Simulation summary

Task: estimate the LAK result for Ru2Pd2GeSi3 [Pm] (remark: doubtful: it includes the strain energy of another functional's geometry).
Answer: E_f -0.4 eV per atom

Q: What does CHGNet 0.3.0+D3(BJ) (machine-learned potential) give for Sb2Te3 [R-3m] (-1% biaxial strain in the (0001) plane)?
A: The ΔE vs. the undeformed cell is 0.378 meV per atom and the mean in-plane stress σ∥ (positive = tensile) is -0.217 GPa.

Task: estimate the GGA-PBEsol result for MnFeNi2 [#47] (+1% biaxial strain in the (100) plane).
Answer: calculated band-gap energy 0.0 eV

Q: What does revPBE give for a sheet of ZnIn2S4 (remark: doubtful)?
A: The work function φ is 4.2 eV.